{"compound": "SnGeSi6", "space_group": "P-42m", "method": "PBEsol", "remark": "without LO-TO splitting", "top optical phonon [cm-1]": 463}
{"compound": "CdHgTe2", "space_group": "P3m1", "system": "at 1 GPa", "method": "MACE-MPA-0+D3(BJ) (machine-learned potential)", "remark": "without LO-TO splitting", "top optical phonon [cm-1]": 144}
{"compound": "Ta-Pt-Al compound TaPtAl2", "space_group": "I4/mmm, No. 139", "method": "PET-OMAD-S (machine-learned potential)", "remark": "without LO-TO splitting", "top optical phonon [cm-1]": 310}
{"compound": "barium titanium tin oxide Ba2TiSnO6", "space_group": "Fm-3m, No. 225", "system": "(001) plane strained biaxially by +1.2%", "method": "PET-OMat-S (machine-learned potential)", "remark": "without LO-TO splitting", "top optical phonon [cm-1]": 695}